Simulation summary

We ran r2SCAN meta-GGA on a Nb atom occupying a Sc lattice site (NbSc) (next to 8 Sc and 4 Zr) in MgSc₄Zr (space group #123) (sublattice concentration 1/16) and found that its substitution energy E_sub is 0.27 eV.
When Al substituting for Ge (site 1 of 11) in SnGe11 (space group Pm) (1 in 44) is calculated with WC (remark: doubtful: it includes the strain energy of another functional's geometry), the substitution energy E_sub is 0.15 eV.
We ran PET-MAD-S 1.6 (machine-learned potential) on a Pb atom occupying an Al lattice site (PbAl) in B2 AlPd (sublattice concentration 1/16) and found that its substitution energy E_sub is 2.51 eV.
We ran r2SCAN meta-GGA on a S atom occupying a Br lattice site (SBr) (site 2 of 2) in AuBr₄Fr₅ (space group #69) (sublattice concentration 1/12) (remark: doubtful: two programs disagree under PBEsol) and found that its maximum atom-resolved spin moment is 0.882 μ_B.
When a Co atom occupying a Ta lattice site (CoTa) in Ba₂LaO₆Ta (space group #148) (sublattice concentration 1/4) is calculated with SOGGA, the total spin moment m_s of the cell is 2.001 μ_B and the maximum atom-resolved spin moment is 1.356 μ_B.
We ran HSE06 hybrid DFT on a (112̄0)-oriented La₆NbO₁₂ surface (space group #148) (thickness t = 10.2 Å) and found that its average DOS within approximately ±0.2 eV of the Fermi level is 0.587 states/eV per atom.
We ran r2SCAN meta-GGA on a (100)-oriented Mg₂S₂SeZn surface (space group #36) (thickness t = 6.0 Å) and found that its ionization potential (IP) is 5.94 eV.
We ran DFT (PBEsol) on Cd₂Se₃TeZn₂ (space group #160) and found that its directional harmonic mean hole mass ⟨1/m_h*⟩⁻¹ is 0.167 m0, its polycrystalline shear modulus in the Voigt-Reuss-Hill approximation is 19.56 GPa, its Hill-averaged Young's modulus is 52.33 GPa, its elastic modulus C11 is 83.71 GPa and its elastic modulus C12 is 39.35 GPa.
We ran HISS+SOC on a (010)-oriented AsIn₅Sb₄ surface (space group #8) (thickness t = 9.1 Å) and found that its ionization potential (IP) is 5.11 eV.
We ran r2SCAN meta-GGA on a Nb atom occupying an Al lattice site (NbAl) (site 1 of 2) in D022 tantalum trialuminide (sublattice concentration 1/27) and found that its substitution energy E_sub is 1.05 eV.
We ran HSE06 hybrid DFT on HfLa₂Pt₂Zr (space group #72) and found that its average DOS within approximately ±0.4 eV of the Fermi level is 0.704 states/eV per atom.
We ran rVV10 on a neutral vacant Al site (Va_Al) in Al₂Cl₈V (space group #15) (44 atoms per supercell) and found that its calculated energy gap between occupied and unoccupied states is 0.060 eV.
When P substituting for Si (site 4 of 8) in SnGeSi4 (space group Pm) (1 in 16) is calculated with r²SCAN+rVV10, the substitution energy E_sub is 0.43 eV.
When a (110)-oriented La₂OSe₂ surface (space group #36) (thickness t = 12.0 Å) is calculated with HSE06 hybrid DFT, the calculated band gap is 2.27 eV.
We ran WC on a neutral Al interstitial in Sc4Pd2Al (space group R-3m) (28-atom cell) and found that its average DOS within approximately ±0.4 eV of the Fermi level is 0.861 states/eV per atom.
When a neutral Mg vacancy (site 6 of 7) in Mg7ZnO8 (space group Cm) (32-atom cell, from the pure elements) is calculated with r2SCAN meta-GGA, the ΔE_f is 8.91 eV.